DFT results

Formula; Symmetry; System; Theory; Remark; Work function [eV]
Ni2Cu7; P-31m; (10-10) surface, 7.5 Å thick film; r2SCAN meta-GGA; -; 4.3
SrNi2Ge2; I4/mmm; (101) surface, 3.8 Å thick film; vdW-DF2; doubtful; 4.6
CaAu2Si2; I4/mmm; (100) surface, 8.6 Å thick film; PBEsol+D3(BJ); -; 4.2
InGeTe3; P21/m; (010) surface, 6.4 Å thick film; HSE06 hybrid DFT; -; 5.6
Au3Ag6In2; -; (001) film, about 10 Å thick (on the ordered crystal's own axes); DFT-LDA; -; 4.7
NbRh8; I4/mmm; (110) surface, 11.4 Å film; HISS; -; 4.8
Fe3Co2Ni; P4mm; (110) surface, 3.5 Å film; HSE06 hybrid DFT; -; 4.2
NiAuIn2; P-3m1; (10-10) surface, 7.2 Å thick film; HSE06 hybrid DFT; doubtful; 3.9